Task: estimate the DFT (PBEsol) result for CrHfN$_{2}$ (P$\bar{6}$m2) (lattice fixed to that of HfTiN$_{2}$) (remark: doubtful).
Answer: ⟨v$_{F}$⟩ 2.715 10⁵ m/s

Task: estimate the optB88-vdW result for TaSi (P6$_{3}$/mmc) (at p = 1.5 GPa) (remark: doubtful).
Answer: ⟨v$_{F}$⟩ 3.743 10⁵ m/s

Q: What does revTPSS give for ZnPt (P6$_{3}$/mmc)?
A: The ⟨v$_{F}$⟩ is 5.484 10⁵ m/s.

Task: estimate the DFT (PBEsol) result for In$_{3}$Ag (P4/mmm).
Answer: ⟨v$_{F}$⟩ 9.722 10⁵ m/s